* Cs4In3AlSi2P8 (I222): r2SCAN+rVV10 average volume per atom 28.3 Å3/atom
* WCrAs4 (C2/m): r2SCAN meta-GGA net spin moment 0.00 μB per atom
* MgCdZnF6 (P4_2nm): HSEsol calculated direct band gap 6.61 eV, calculated band gap with SOC 6.22 eV, density ρ 4.76 g/cm3, E_hull (compound itself excluded from the hull) 23 meV/atom
* BaSn3O4 (P-62c): r2SCAN meta-GGA density ρ 5.93 g/cm3, E_hull (compound itself excluded from the hull) 33 meV/atom, cohesive energy (E_coh) 4.75 eV per atom
* HfSe(10-11) slab (P-6m2): r2SCAN meta-GGA γ_surf 1.45 J/m2
* PbF2 (Fm-3m): r2SCAN+rVV10 E_form -2.58 eV per atom; vs measured: formation enthalpy = -676.13 kJ/mol (beta)
* ZnTa2O6 (P321): r2SCANh calculated direct band gap 4.75 eV, density ρ 8.43 g/cm3, E_hull (compound itself excluded from the hull) 38 meV/atom; vs measured: ZnTa2O6 (Pbcn): band gap = 4.36 eV
* Ca2Ni3 (R-3m): r2SCAN meta-GGA E_form -0.09 eV per atom
* zinc tetraborate (Cmcm), gap: G0W0, wavelength: 193, thickness: 500: r2SCAN with independent particles and G0W0's gap, where absorption reaches 1 per μm (remark: by direct transitions alone, 0.75 eV above the indirect gap) photon energy at which the absorption coefficient reaches 1 μm⁻¹ 9.65 eV
* LaRh3O6 (C2/m): r2SCAN meta-GGA average volume per atom 13.4 Å3/atom
* Sc4Nb4F27 (P-1): HSE06 hybrid DFT calculated bandgap energy 0.67 eV
* CaMoO4 (Pbcn): r2SCAN meta-GGA K_0 75 GPa; vs measured: CaMoO4 (I41/a): bulk modulus = 80 GPa
* Cs2Ba4CuZn4Ge4Si25 (I-4), compare: mixture: DFT (PBEsol) volume calculated with the PBEsol functional 21.19 Å3/atom, PBEsol formation enthalpy ΔH_f at 0 K -0.215 eV per atom
* Pd11Ag24Sb (Cm): r2SCAN meta-GGA calculated bandgap energy 0.00 eV
* Ba4Ni3Cr(P2O7)4 (P1): r2SCAN+U E_form -2.58 eV per atom
* LiCd3InS5 (Pm): HSE06+D3 net spin moment 0.00 μB per atom
* Sr4CaSi2Sb (I4/mcm), neutral V_Ca: r2SCAN with the RPA's correction Ca vacancy formation energy with RPA correction 0.99 eV
* delta3-molybdenum mononitride(20-21) slab: DFT (PBEsol) γ_surf 2.55 J/m2
* Li4Hf2O5 (P1): r2SCAN meta-GGA E_form -2.63 eV per atom
* V13O16 (I-43m): r2SCAN meta-GGA calculated bandgap energy 0.00 eV
* SrAg35 (P-6m2), Sr as a dilute alloying solute: r2SCAN meta-GGA enthalpy of solution of the dopant 0.18 eV, dopant ΔH_sol at saturation 1.26 eV, solute misfit volume ΔV 17.7 Å3
* Rb2ZnSnTe4 (I-42m): the study of doping limits (r2SCAN+rVV10, against HSE06's band edges) CBM energy minus n-type Fermi-level pinning energy -0.11 eV
* Sr2CuNi2V3O12(001) slab (C2/c), on: cation: r2SCAN+U (remark: with the H2O split) E_ads(H2O) on a metal or metalloid ion -2.66 eV, E_ads(CO) − E_ads(H2O) on a metal or metalloid ion 1.20 eV
* Nd3Cu2Hf(PO4)(SO4)3(TeO3)4 (P1): r2SCAN+U shear modulus μ 29 GPa, elastic modulus 74 GPa